DFT results

Compound	Space group	System	Theory	Remark	Result
RuRhPtAl	F4̄3m, #216	in the RuCoPtAl lattice	DFT-LDA	-	near-Fermi-level density of states (DOS, window half-width ≈ 0.2 eV) 1.327 states/eV per atom; Fermi-surface average of v_F 2.315 10⁵ m/s
PdZrF₆	R3̄, #148	at p = 4.5 GPa	PBEsol+SOC	-	near-Fermi-level density of states (DOS, window half-width ≈ 0.2 eV) 1.075 states/eV per atom
FeCu₂Al₄	I4/mmm, #139	-	OFR2	-	near-Fermi-level density of states (DOS, window half-width ≈ 0.2 eV) 0.480 states/eV per atom
Hf2CoSi2	C2/m	-	TM	-	near-Fermi-level density of states (DOS, window half-width ≈ 0.2 eV) 0.636 states/eV per atom
Co₃CuAl₂	P3m1, #156	at p = 3 GPa	v2-sregTM	-	near-Fermi-level density of states (DOS, window half-width ≈ 0.2 eV) 0.645 states/eV per atom; spin polarization around the Fermi energy -35.37 %; maximum local spin moment 1.455 μ_B
Zr₆PdSe₂	P6̄2m, #189	at p = 15 GPa	DFT-LDA	-	near-Fermi-level density of states (DOS, window half-width ≈ 0.2 eV) 0.562 states/eV per atom
Ca₂Ir₂Al	Immm, #71	ε_[001] = -1.5%, uniaxial	r2SCAN meta-GGA	-	near-Fermi-level density of states (DOS, window half-width ≈ 0.2 eV) 0.368 states/eV per atom; E(ε) − E(0) 1.719 meV/atom; σ (uniaxial, tension positive) -1.737 GPa
PdAgCu3	C2/c	-	r2SCAN+rVV10	-	near-Fermi-level density of states (DOS, window half-width ≈ 0.2 eV) 0.287 states/eV per atom
TaSbRh₆	P4/mmm, #123	-	HSE06 hybrid DFT	-	near-Fermi-level density of states (DOS, window half-width ≈ 0.2 eV) 0.395 states/eV per atom
Cr₇Si	Pm3̄, #200	-	r2SCAN meta-GGA	-	near-Fermi-level density of states (DOS, window half-width ≈ 0.2 eV) 0.769 states/eV per atom
Ca₃Au₂AgAl₃	P6̄2m, #189	in the Ca₃Au₂AgIn₃ lattice	GGA-PBEsol	doubtful	near-Fermi-level density of states (DOS, window half-width ≈ 0.2 eV) 0.550 states/eV per atom
La₅Ga₄	C2/m, #12	-	HSE06 hybrid DFT	-	near-Fermi-level density of states (DOS, window half-width ≈ 0.2 eV) 0.588 states/eV per atom
Mn₂CoPt₂Ni	P4mm, #99	-	r2SCAN+rVV10	not the ground state	near-Fermi-level density of states (DOS, window half-width ≈ 0.2 eV) 0.645 states/eV per atom; spin polarization around the Fermi energy -54.23 %; maximum local spin moment 4.114 μ_B
V₂ReS₆	Cm, #8	ε_[010] = +1.5%, uniaxial	HSEsol+SOC	-	near-Fermi-level density of states (DOS, window half-width ≈ 0.2 eV) 0.298 states/eV per atom
Sb₂Ga₂P₃As	P3m1, #156	-	r2SCAN meta-GGA	-	near-Fermi-level density of states (DOS, window half-width ≈ 0.2 eV) 0.350 states/eV per atom
Y₂AuPd₃	P4mm, #99	under uniaxial strain of +1.5% in the [100] direction, other dimensions fixed	BEEF-vdW	doubtful	near-Fermi-level density of states (DOS, window half-width ≈ 0.2 eV) 0.422 states/eV per atom